DFT results

- amorphous Si3N4 with 4.3 NH2 and 4.3 NH per nm², SiHCl3 adsorbed, 1.16 nm² cell, gas at 10 Pa: transition-state theory on HSE06-D3(BJ)//r2SCAN+rVV10 (remark: not checked against measurements; includes a surface proton's move; one patch of a glass that a learned potential made; the slab has a lower form) log10(equilibrium coverage) of the molecularly adsorbed species at 250 °C, as a fraction of sites and with reactions neglected -3.8
- F out-diffusion at Si-terminated CoSi2(111), F coverage 4.0 nm⁻² (2 per cell), least strongly bound atom, lowest-energy site at depth 2.58–5.16 Å → lowest-energy subsurface site at depth ≤ 2.58 Å, others stay on the surface: r2SCAN+rVV10 + harmonic transition-state theory on rescaled rev-vdW-DF2 geometries and vibrations (remark: not checked against measurements; the thin clean slab is slightly more stable with its upper planes slid; a whole plane shifted sideways, so it may depend on the slab's size; the saddle leads to a state with a displaced host atom) log₁₀(k/s⁻¹) at 200 °C 9.1, log₁₀(k/s⁻¹) at 300 °C 9.7, log₁₀(k/s⁻¹) at 400 °C 10.2
- Si-terminated PtSi(011) slab (axes b < a < c) carrying adsorbed SiHCl3: rev-vdW-DF2 (remark: this method missed its lab check on binding energies) Gibbs free energy change on adsorption (harmonic) at 200 °C and 10 Pa 0.82 eV, Gibbs free energy change on adsorption (harmonic) at 300 °C and 10 Pa 1.05 eV, Gibbs free energy change on adsorption (harmonic) at 400 °C and 10 Pa 1.28 eV
- amorphous SiO2 with 4.1 Si-CH3 per nm², etch step (*O)3Si(CH3) + HF(g) + H2O(g) → (*O)3SiF + CH4(g) + H2O(g) (HF replacing CH3, with H2O as the proton's relay), initial bond lengths at one Si site: Si–O 1.62, 1.64, 1.67 Å, Si–C 1.85 Å, cell area 1.45 nm²: RPBE//r2SCAN+rVV10 (remark: r2SCAN+rVV10 missed its lab check on barriers; a lower path may exist; may include the release of crowding strain; one patch of a glass that a learned potential made; one site of one small amorphous model) activation barrier relative to the adsorbed state 2.46 eV, E_TS relative to the separated reactants 2.04 eV, barrier for the reverse step, starting from the adsorbed products 3.64 eV
- gas-phase reaction TaI3 → TaI2 + I: ωB97M(2)//PBE0-D3(BJ) (remark: a ground state's spin is unsure) bond dissociation enthalpy, ΔH_298 321.1 kJ mol⁻¹
- [VF3(H2O)3]⁺ in aqueous solution, octahedral coordination, spin doublet: B3LYP-D4/C-PCM with no outer waters highest vibrational wavenumber in the harmonic approximation 3803 1/cm
- gas-phase reaction Ru(iPrCp)2 → Ru(iPrCp) + iPrCp: a collision-limit estimate on ωB97M(2)//PBE0-D3(BJ) (remark: not checked against measurements; far from the other functionals) log10(k∞,max/s⁻¹) at 200 °C -47.0, log10(k∞,max/s⁻¹) at 300 °C -34.8, log10(k∞,max/s⁻¹) at 400 °C -26.2
- single gas-phase pair of neutral Os and Pb atoms, lowest-lying state found, unrestricted orbitals: scalar-relativistic PBE0 (remark: unlike r2SCAN's) net number of unpaired spins at a separation of 0.5 Å 0.00
- N1 Nb1 (#187), aluminum diffusion by exchange with a vacancy, replacing nitrogen, with a nitrogen-site vacancy as its partner: PBEsol on r2SCAN geometries (remark: not checked against measurements; an upper bound; activation energies built on it missed their lab check) migration energy in the (001) plane 3.12 eV, upper-bound activation energy for migration in three dimensions 5.32 eV, highest saddle-point energy for solute jumps, relative to the most stable solute–vacancy pair 0.85 eV
- an antiparallel bilayer of SnS2 in AbC AcB stacking, under a vertical pressure of 8 GPa, sites lettered from the bottom, anions in capitals: HSE06 on r2SCAN+rVV10 geometries (remark: not checked against measurements) calculated band gap E_g 2.1 eV
- Ga2O3 (amorphous), Ga atom (bonded to 4 O; 3.46 Å from the defect) at an O vacancy holding two H (charge 0; as two H on metals; the missing O was bonded to 3 Ga; nearest metals Ga at 1.8 Å, Ga at 1.8 Å, Ga at 2.5 Å, Ga at 3.1 Å and Ga at 3.5 Å): DFT-r2SCAN (remark: such values missed their lab check; a learned potential made the glass) ⁷¹Ga QCC (C_Q) 14.3 MHz, electric-field-gradient (EFG) asymmetry η 0.54
- the gas-phase dissociative ionization e⁻ + RhMe(CO)2 → RhMe(CO) + CO⁺ + 2 e⁻: r2SCAN-D4//ωB97X-D3(BJ) (remark: not checked against measurements) thermochemical threshold at 0 K 15.58 eV
- pristine RuAl(110), surface Al atom (bonded to 6 Ru and 4 Al, and to Cl and Nb of the adsorbate; level with the adsorbate-free surface's top heavy atom) beside reacted NbCl5 (split into Cl3Nb (on Al and Ru) and 2 × Cl (on Al and Ru)), θ = 1.00 nm⁻²: r2SCAN+rVV10 (remark: other products may be lower) d_min(Al–Ru) 2.50 Å, longest Al-Ru bond distance 2.64 Å, shortest Al–Al bond 2.92 Å, largest bond length d(Al–Al) 2.96 Å, Al–Cl(ads) bond length 2.39 Å, Al–Nb(ads) bond length 3.24 Å
- splitting of a free SnO(OH)2 molecule into neutral Sn(OH)2 and O fragments: PBE0-D3(BJ)//ωB97X-D3(BJ) (remark: not checked against measurements) bond cleavage energy at 0 K 2.31 eV
- t-Hf0.5Zr0.5O2 (110) slab in vacuum (P42/nmc, 2 cation layers), Miller indices refer to a 3.6 × 3.6 × 5.2 Å cell, alternating Hf and Zr planes, clean surfaces, symmetry-constrained: r2SCAN+rVV10 (remark: not checked against measurements; keeps its phase only while its symmetry is held) CN_eff (cation layer 1 from the surface, two-face average) 4.8
- wurtzite Al0.75Sc0.25N with B on 12.5% of the cation sites, stress-free, one quasi-random Al30Sc12B6N48 cell, lowest unconstrained path found for polarization reversal in 48 formula units: HSE06 on r2SCAN+rVV10 geometries calculated band gap E_g (at the transition state) 3.4 eV
- clean (110) surface of molybdenum, reaction Mo(NtBu)2(NMe2)2 → Mo(NtBu)(NMe2)2* + NtBu* (Mo(NtBu)2(NMe2)2 = bis(tert-butylimido)bis(dimethylamido)molybdenum) at a full inhibitor layer of 3-hexyne (bound by hexyne → C6H9* + ½ H2; 3.3 per nm²), A = 1.54 nm², P = 10 Pa: transition-state theory on rev-vdW-DF2//r2SCAN+rVV10 (remark: not checked against measurements; from a constrained structure, not a true saddle; its electronic state is in doubt; the final products' energy is unknown; with estimated vibrations) log10(net TOF / s⁻¹) at 150 °C, without competing reactions -74.3, log10(net TOF / s⁻¹) at 250 °C, without competing reactions -61.3, log10(net TOF / s⁻¹) at 350 °C, without competing reactions -52.5
- O6 Pb2 Ti1 Zr1 (#160), C_O defect, Wyckoff 9b, neighbors Zr ×1, Ti ×1, Pb ×1, avg. distance 2.19 Å: DD-RSH-CAM highest stable charge state 6 e, minimum stable charge q_min -2 e
- the aqueous cleavage of the Si-N bond of Si(NH2)2F-NHSiH3 (a cluster model of silicon nitride) by two HF, 3 further explicit waters, etchant at 1 mol/L, its parts already together, associative path: ωB97M-V/C-PCM//B3LYP-D4 (remark: this method missed its lab check; the change with temperature is unreliable; probably overstates the barrier, as another protonated group would leave first; ωB97M-V's Si-N barriers are far below those from measured etch rates) log10 of the Eyring rate constant per bond (s⁻¹) at 80 °C and 1 M preassociated etchant 5.9
- zincite (ZnO), V_Zn-Cu_Zn, charge -1, spin 1, about Cs symmetry, nucleus: Cu with 4 O at 1.82 to 1.93 Å, part of the defect and with the most spin: DD-PBE0 on HSE06 geometries (remark: transition-metal guests' couplings missed their lab check; much of the isotropic part may be the PAW potential's error; the orbital term is left out, and may be large) copper-63 isotropic hyperfine parameter -229 MHz
- As1 Ga1 (#216), uniaxial strain ε_zz, z ⊥ (111), ε_xx = ε_yy = ε_xy = 0: DFT-r2SCAN Ga-As bond length (most elongated bond of this type) under a tensile strain of 0% 2.455 Å, Ga-As bond length (most elongated bond of this type) under a tensile strain of 1.2% 2.475 Å, Ga-As bond length (most elongated bond of this type) under a tensile strain of 3% 2.507 Å, Ga-As bond length (most elongated bond of this type) under a tensile strain of 6% 2.568 Å, Ga-As bond length (most elongated bond of this type) under a tensile strain of 9% 2.637 Å, Ga-As bond length (most elongated bond of this type) under a tensile strain of 12% 2.723 Å
- o-HfO2 (#29), H_i defect, charge -1, C1 symmetry, local vibrational mode: the 2nd highest of 3: HSE06 at r2SCAN's lattice harmonic wavenumber for a supercell of 96 lattice sites with single-k-point sampling 1359 1/cm
- subsurface interstitial O under the Ru/Si-terminated CsCl-type RuSi(110) surface, O coverage of 1.4 atoms/nm², most favorable site at most 2.15 Å beneath the surface: rev-vdW-DF2 vertical offset of O above the highest atoms of the clean substrate -1.21 Å, nearest O–Si separation 1.81 Å, nearest O–Ru separation 2.07 Å, atoms-in-molecules (AIM) charge of oxygen -1.49 e
- gaseous SnF(NH2)⁻, doublet, anion of: amidofluorotin: ωB97X-D3(BJ) Sn partial atomic charge (Hirshfeld) -0.21 e, F partial atomic charge (Hirshfeld) -0.44 e, Hirshfeld group charge q(NH2) of the amido ligand -0.35 e, Hirshfeld spin population on the Sn atom 0.91, Hirshfeld spin population on the F atom 0.04, Hirshfeld spin population ρ_s(amido) 0.05